Computed values

We ran PBEsol on the band of the Zn-O stretch of OH bonded to Zn (mixed with the Zn-O stretch of O bonded to Si and Zn; one mode per cell) at the reacting site before the step Zn-O-H* + HfCl4 → Zn-O-HfCl3* + HCl (earlier: ZnMe2 binds at O-H and loses Me as CH4, then H2O replaces the grafted group's Me with OH, releasing CH4) on α-cristobalite SiO2(101) with 4.9 single silanols per nm² (1.6 nm² cell) (remark: such values missed their lab check in r2SCAN+rVV10; less sure, as it couples to atoms that were held) and found that its harmonic wavenumber is 651 cm-1.
When the band of the N-H stretch of weakly hydrogen-bonded NH bonded to Hf and Si (one mode per cell) at the reacting site before the step N-Hf(NH2)(NMe2)2* + NH3 → N-Hf(NH2)2(NMe2)* + HNMe2 (earlier: Hf(NMe2)4 binds at N-H and loses NMe2 as HNMe2, then NH3 replaces the grafted group's NMe2 with NH2, releasing HNMe2) on β-Si3N4(0001) with 6.0 NH2 and 6.0 NH per nm² (1.5 nm² cell) is calculated with rev-vdW-DF2 (remark: such values missed their lab check in r2SCAN+rVV10), the harmonic wavenumber is 3417 cm-1.